DFT results

formula	symmetry	case	method	remark	result
bare Pd(111)	-	surface Pd atom (bonded to 9 Pd, and to Zn of the adsorbate; level with the adsorbate-free surface's top heavy atom; one of 3 alike) beside the adsorbed product of the step ZnEt2 → ZnEt* + Et*, coverage 0.95 per nm²	r2SCAN on r2SCAN+rVV10 geometries	the product may have lower forms	ground-state q_Bader(Pd) -0.12 e; Q_Bader of Pd (final state, incl. core-hole charge) 0.09 e; range of initial-state Pd 3d5/2 core-level shifts among like atoms (max − min) 0.06 eV
Ta4N3	I4/mmm	Pd migration by the interstitial mechanism, vacancy-ordered rock-salt structure	r2SCAN meta-GGA	-	Bader charge on Pd in the most stable configuration -1.28 e; local magnetic moment on Pd in the most stable configuration 0 μB; relaxation volume in the lowest-energy state 16.2 Å3; closest Pd-Ta contact in the lowest-energy structure 2.39 Å; closest Pd-N contact in the lowest-energy structure 3.07 Å
an extra Pd atom in amorphous Zr41Si11N48	-	relaxed from the largest voids, mean over sites	r2SCAN meta-GGA	a learned potential made the glass	net atomic charge of Pd from Bader analysis, saddle point of the easiest hop -0.52 e; Bader volume of Pd at the transition state of the easiest hop 21.6 Å3; magnetic moment of Pd at the easiest hop's saddle 0 μB; d_min(Pd–X), X = any atom, at the lowest-energy-barrier saddle point 2.23 Å
orthorhombic RhSi	No. 62	interstitial palladium (Pd(i)) diffusion, axes b < a < c	r2SCAN meta-GGA	-	QTAIM (Bader) net atomic charge of Pd at the saddle point -0.76 e; Pd magnetic moment at the saddle point 0 μB; transition-state relaxation volume 19.6 Å3; minimum Pd-Si distance at the transition state 2.24 Å; minimum Pd-Rh distance at the transition state 2.53 Å
substitutional palladium on an ruthenium site in a-Ru37Ta37N26	-	mean over sites	r2SCAN meta-GGA	a learned potential made the glass	QTAIM charge of Pd -0.65 e; Bader region volume of the Pd atom 17.0 Å3; magnetic moment on Pd 0 μB; shortest interatomic distance from Pd 2.53 Å
substitutional palladium on an titanium site in a-Ti42Si8N50	-	mean over sites	r2SCAN meta-GGA	a learned potential made the glass	QTAIM charge of Pd -0.10 e; Bader region volume of the Pd atom 18.1 Å3; magnetic moment on Pd 0 μB; shortest interatomic distance from Pd 2.14 Å
orthorhombic TiSi2	No. 63	Pd(Si) center, the lowest of the inequivalent sites	r2SCAN meta-GGA	-	q_Bader(Pd) -0.92 e; magnetic moment on the Pd atom 0 μB; relaxation volume ΔV_rel 2.2 Å3; nearest Pd–Si separation 2.47 Å; nearest Pd–Ti separation 2.75 Å
cubic NbC	No. 225	one extra Pd atom, having taken the site of one C, which it pushed off	r2SCAN meta-GGA	-	q_Bader(Pd) -0.85 e; magnetic moment on the Pd atom 0 μB; relaxation volume ΔV_rel 19.8 Å3; nearest Pd–C separation 2.13 Å; nearest Pd–Nb separation 2.47 Å
TiAlN2	I41/amd	Pd migration by the interstitial mechanism, an ordered alloy	r2SCAN meta-GGA	-	QTAIM (Bader) net atomic charge of Pd at the saddle point -0.27 e; Pd magnetic moment at the saddle point 0 μB; transition-state relaxation volume 26.9 Å3; minimum Pd-N distance at the transition state 1.88 Å; minimum Pd-Al distance at the transition state 2.07 Å; minimum Pd-Ti distance at the transition state 2.17 Å
substitutional palladium on an tantalum site in a-Ta40W35Si25	-	mean over sites	r2SCAN meta-GGA	a learned potential made the glass	QTAIM charge of Pd -0.77 e; Bader region volume of the Pd atom 16.8 Å3; magnetic moment on Pd 0 μB; shortest interatomic distance from Pd 2.45 Å
AuAl2	Fm-3m	Pd migration by the vacancy mechanism, on Al's site, paired with a vacancy of Al	r2SCAN meta-GGA	-	QTAIM (Bader) net atomic charge of Pd at the saddle point -0.95 e; Pd magnetic moment at the saddle point 0 μB; transition-state relaxation volume 4.3 Å3; minimum Pd-Al distance at the transition state 2.51 Å; minimum Pd-Au distance at the transition state 2.67 Å
FePd	P4/mmm	L10 structure	GGA-PBEsol	-	Bader net atomic charge on Pd with 8 Fe and 4 Pd nearest neighbours -0.47 e; Bader net atomic charge on Fe with 8 Pd and 4 Fe nearest neighbours 0.47 e; atomic magnetic moment of Pd 0.39 μB; atomic magnetic moment of Fe 2.87 μB